Calculated properties

BaAu<sub>4</sub>Al [C2/m, #12] was studied in DFT-r2SCAN, where its absorptive part of the interband relative permittivity at 0.5 eV equals 63, its absorptive part of the interband relative permittivity at 0.75 eV equals 52, its absorptive part of the interband relative permittivity at 1 eV equals 38, its absorptive part of the interband relative permittivity at 1.25 eV equals 29, its absorptive part of the interband relative permittivity at 1.5 eV equals 24 and its absorptive part of the interband relative permittivity at 2 eV equals 16.
Within DFT-r2SCAN, Sr2Ru2O7 [Fd-3m] is found to have an absorptive part of the interband relative permittivity at 3 eV of 5.8 and an absorptive part of the interband relative permittivity at 5 eV of 4.3.